Computed values

r2SCAN+rVV10 run on Cs6HgO2 in P-31m, (2-1-11) surface finished: electron work function = 1.75 eV
r2SCAN run on Tm2CdIn5(111) in P4/mmm, no. 123 finished: electron work function = 3.85 eV
r2SCAN run on HfZrN2(10-14) in R-3m, no. 166 finished: electron work function = 2.10 eV
r2SCAN run on LaPd4Sb2(210) in P4_2/mnm, no. 136 finished: electron work function = 3.59 eV
r2SCAN run on NbOsB(210) in Pbam, no. 55 finished: electron work function = 4.39 eV
r2SCAN run on MgAg2(311) in Cmcm, no. 63 finished: electron work function = 4.09 eV
r2SCAN run on YScB4(11-23) in P6/mmm, no. 191 finished: electron work function = 3.22 eV
r2SCAN run on Cu5Sn in C2/m, (001) surface finished: electron work function = 4.53 eV